| Compound | System | Functional | Remark | Result |
|---|---|---|---|---|
| amorphous ternary oxide containing indium and gallium in a mole ratio of 1 to 5 | Ga atom (bonded to 4 O; 3.69 Å from the defect) at an O vacancy with two H 3.9 and 4.1 Å away (charge 0; as two H on metals; the missing O was bonded to 3 Ga; the metals nearest to the vacant site are Ga at 2.1 Å, Ga at 2.1 Å, Ga at 2.8 Å, Ga at 2.9 Å and Ga at 2.9 Å) | HSE06 on r2SCAN geometries | such values missed their lab check; a learned potential made the glass; includes a lasting rearrangement of the glass | ⁷¹Ga quadrupolar coupling constant C_Q 11.9 MHz |
| amorphous ternary oxide containing gallium and zinc in a mole ratio of 5 to 1 | Ga atom (bonded to 4 O; 3.72 Å from the defect) at an O vacancy (charge 0; the missing O was bonded to 3 Ga; nearest metals Ga at 1.5 Å, Ga at 1.6 Å, Ga at 2.3 Å, Ga at 3.4 Å and Ga at 3.4 Å) | LAK on r2SCAN geometries | such values missed their lab check; a learned potential made the glass | ⁷¹Ga quadrupolar coupling constant C_Q 8.4 MHz |
| amorphous form of Ga2O3 | Ga atom (bonded to 5 O; 3.83 Å from the defect) at an O vacancy (charge +2; the missing O was bonded to 3 Ga; nearest metals Ga at 1.7 Å, Ga at 2.0 Å, Ga at 2.8 Å, Ga at 3.3 Å and Ga at 3.3 Å) | r²SCAN | such values missed their lab check; a learned potential made the glass; includes a lasting rearrangement of the glass; the sign means little, as η is near 1 | ⁷¹Ga quadrupolar coupling constant C_Q -16.6 MHz; asymmetry parameter of the nuclear quadrupole interaction 0.90 |
| amorphous indium gallium zinc oxide with an atomic ratio of In:Ga:Zn = 2:3:1 | Ga atom (bonded to 4 O; 3.42 Å from the defect) at interstitial H (charge -1; as a hydroxyl; nearest metals Ga at 2.5 Å, In at 2.6 Å, In at 2.7 Å, In at 3.0 Å and In at 3.2 Å) | r²SCAN | such values missed their lab check; a learned potential made the glass; it may ionize in a larger cell; metals trap two of the electrons, and in HSE06 such forms are almost never as stable as charge +1 | ⁷¹Ga quadrupolar coupling constant C_Q 14.8 MHz; asymmetry parameter of the nuclear quadrupole interaction 0.77 |